Calculated properties

O2 on Os(0001), bare; HSE06 (VASP); activation energy for O2 dissociation: 0.10 eV; dissociative chemisorption energy ΔE_diss of O2: -4.60 eV; work function of the surface without the incoming O2: 5.30 eV
O2 on adsorbate-free Nb(110); BEEF-vdW (VASP, free layers: 2, k points: 12, layers: 4); activation energy for O2 dissociation: 0.00 eV; dissociative chemisorption energy ΔE_diss of O2: -9.25 eV; work function of the surface without the incoming O2: 4.69 eV
O2 on Pt(111) under +2% strain, precovered with 3/8 ML O away from the pair; HSE06 (VASP); activation energy for O2 dissociation: 1.11 eV; dissociative chemisorption energy ΔE_diss of O2: -0.89 eV; work function of the surface without the incoming O2: 6.28 eV
O2 on adsorbate-free V(110); BEEF-vdW (Quantum ESPRESSO, free layers: 2, k points: 12, layers: 4); activation energy for O2 dissociation: 0.00 eV; dissociative chemisorption energy ΔE_diss of O2: -9.93 eV; work function of the surface without the incoming O2: 4.92 eV
O2/Co(0001) (θ_O = 1/2 ML); the mean of r2SCAN and BEEF-vdW; activation energy for O2 dissociation: 0.45 eV; dissociative chemisorption energy ΔE_diss of O2: -1.84 eV; work function of the surface without the incoming O2: 6.44 eV
O2 on a one-atom-thick Pd overlayer on Pt(111) in the presence of 1/2 ML of O adatoms; r2SCAN (our DFT code); activation energy for O2 dissociation: 1.63 eV; dissociative chemisorption energy ΔE_diss of O2: 0.08 eV; work function of the surface without the incoming O2: 6.29 eV
O2 on a one-atom-thick Co overlayer on Ni(111) with 3/8 ML of O adatoms at sites away from the pair; the mean of r2SCAN and BEEF-vdW; activation energy for O2 dissociation: 0.00 eV; dissociative chemisorption energy ΔE_diss of O2: -2.39 eV; work function of the surface without the incoming O2: 6.35 eV
O2 on Rh(111) under -2% strain, precovered with 3/8 ML O next to the pair; BEEF-vdW (Quantum ESPRESSO); activation energy for O2 dissociation: 0.54 eV; dissociative chemisorption energy ΔE_diss of O2: -1.31 eV; work function of the surface without the incoming O2: 6.37 eV